crystal; space group; case; method; remark; result
Ni5PdAgBi; Amm2, orthorhombic; -; PET-OMat-S (machine-learned potential); -; incompressibility 148 GPa
ZnMoO4; P2/c; Au substituting for Mo, 1 in 4; r2SCAN+D3(BJ); -; substitution energy E_sub 10.61 eV
RbKSc2As2O; I4mm, tetragonal; -; SevenNet-l3i5 (machine-learned potential); -; frequency of the lowest Γ-point optical mode (negative values denote imaginary frequencies) 67.80 cm^-1
GaAl3P3As; Cm, monoclinic; neutral interstitial copper atom (Cu_i), 32-atom simulation cell, with respect to the elemental phases; r2SCAN+rVV10; -; energy of formation 2.17 eV
MgTe2; Pnnm, orthorhombic; (010) slab, slab thickness = 10.6 Å; PET-OMAD-S (machine-learned potential); -; surface energy 0.32 J/m^2
Au2Ag3; -; (100) film, roughly 10 Å in thickness, outermost Ag sites occupied by Zn; HSEsol; -; density of states within about 0.2 eV of the Fermi energy 0.297 states/eV per atom
Co2NiAg; I4/mmm, tetragonal; (100) slab, slab thickness = 7.1 Å; PBEsol+DMFT; -; "highest long-lived on-site d-electron moment in the paramagnetic (PM) phase 1.643 μ_B; highest instantaneous on-site magnetic moment of the d electrons 1.866 μ_B"
La3CuO6; P2/m, monoclinic; -; r²SCAN; -; enthalpy of formation -2.97 eV per atom
NbS; P3m1, trigonal; substitutional cerium on the niobium site (Ce_Nb), substituted fraction x = 1/18; GGA-PBEsol; -; "a-axis length 3.289 Å; unit-cell parameter c 3.316 Å; average nearest-neighbor distance at the 6-coordinate dopant site 2.620 Å; change in cell volume per atom 2.409 %"
CaPb4S5; Immm, orthorhombic; (100) slab, slab thickness = 8.3 Å; HSE; -; calculated E_g (direct) 2.360 eV
Rb2AgBiCl6; I4/m, tetragonal; (100) slab, slab thickness = 11.0 Å; DFT-LDA; -; electron affinity 4.12 eV
BaNiSi2; P2_1/m, monoclinic; -; HSEsol; -; average volume per atom 19.6 Å³/atom
NaLiB12C2; Pm, monoclinic; -; AM05; doubtful: it includes the strain energy of another functional's geometry; enthalpy of formation -0.15 eV per atom
Rb2TcBr2I4; C2/m; (110) surface, 12.3 Å film; HISS; -; density of states within about 0.2 eV of the Fermi energy 0.409 states/eV per atom
CuIn4MnSe8; R3m, rhombohedral; neutral indium monovacancy (V_In) (6-fold site), periodic cell with 28 atoms; PBEsol+DMFT; -; "highest long-lived on-site d-electron moment in the paramagnetic (PM) phase 3.394 μ_B; highest instantaneous on-site magnetic moment of the d electrons 3.599 μ_B"
Sc2MoO6; P4_2/mnm, tetragonal; (001) slab, slab thickness = 13.9 Å; HSE; -; calculated E_g (direct) 3.108 eV
NbPd9Al2; P4/mmm, tetragonal; substitutional indium on the palladium site (In_Pd) (site 2 of 4), substituted fraction x = 1/36; PET-OMAD-S (machine-learned potential); -; substitution energy E_sub -0.21 eV
β1-K2UF6; -; substitutional calcium on the potassium site (Ca_K), 16.7% Ca doping; PBEsol+SOC; doubtful: the moment doesn't fit the electron count, so bands are partly filled on this k-mesh; "total spin moment per cell 5.774 μ_B; maximum atom-resolved spin moment 1.876 μ_B; maximum absolute local orbital moment 3.556 μ_B"
Nb2Co2In; P4/mbm, tetragonal; (101) slab, slab thickness = 4.2 Å; HISS; -; density of states within about 0.2 eV of the Fermi energy 0.499 states/eV per atom
BaMnF4; Cmc2_1, orthorhombic; -; HSE; "not the ground state; doubtful: two programs disagree under PBEsol"; "calculated largest E_g near the Fermi energy 4.333 eV; calculated gap between the highest occupied and lowest unoccupied levels 4.333 eV"
LaSi2TaO8; I-4, tetragonal; neutral silicon self-interstitial (Si_i), periodic cell with 24 atoms; vdW-DF-C09; -; total spin moment per cell 0.003 μ_B
TaRh2; -; (001) film, roughly 12 Å in thickness, outermost Rh sites occupied by Co; GGA-PBEsol; -; density of states within about 0.2 eV of the Fermi energy 0.638 states/eV per atom
Hg3SeTe2; P3m1; Sb substituting for Te (site 3 of 4), 1 in 16; HSE; doubtful: it includes the strain energy of another functional's geometry; substitution energy E_sub 1.13 eV
Ta2AuAl; Immm, orthorhombic; substitutional lithium on the gold site (Li_Au), substituted fraction x = 1/9; r2SCAN+D3(BJ)-ATM; -; density of states within about 0.4 eV of the Fermi energy 0.549 states/eV per atom
Sr2Ir2Si; C2/c, monoclinic; -; GGA-PBEsol; -; enthalpy of formation -0.54 eV per atom
Ca3MgIn4; P4/mmm, tetragonal; (110) slab, slab thickness = 13.1 Å; r²SCAN; doubtful: the cell's symmetry or starting geometry may have kept it from a lower structure; vacuum work function 3.37 eV
Pd5Ni2; I4/mmm, tetragonal; (100) slab, slab thickness = 6.7 Å; GGA-PBEsol; -; surface energy 2.07 J/m^2
LiSr2SiO4F; P2_1/m, monoclinic; substitutional gallium on the silicon site (Ga_Si), substituted fraction x = 1/4; HSE; -; "calculated largest E_g near the Fermi energy 4.604 eV; calculated gap between the highest occupied and lowest unoccupied levels 1.503 eV; total spin moment per cell 1 μ_B; maximum atom-resolved spin moment 0.481 μ_B"
LiH2OCl; Pmma, orthorhombic; substitutional bromine on the chlorine site (Br_Cl), substituted fraction x = 1/8; PET-OMat-S (machine-learned potential); -; substitution energy E_sub 0.58 eV
Pb5Sn3Te8; Cmmm, orthorhombic; substitutional germanium on the lead site (Ge_Pb) (site 3 of 3), substituted fraction x = 1/10; GGA-PBEsol; -; substitution energy E_sub 0.70 eV
LiFePb2O6; R3, rhombohedral; -; r²SCAN; doubtful: the run may have ended in a false, metastable or unconverged electronic or spin state; "density of states within about 0.4 eV of the Fermi energy 0.228 states/eV per atom; spin polarization P close to the Fermi level -68.12 %; maximum atom-resolved spin moment 1.357 μ_B"
PdIn4; P4/nbm, tetragonal; (101) slab, slab thickness = 6.4 Å; r²SCAN; doubtful: it includes the strain energy of another functional's geometry; surface energy 0.62 J/m^2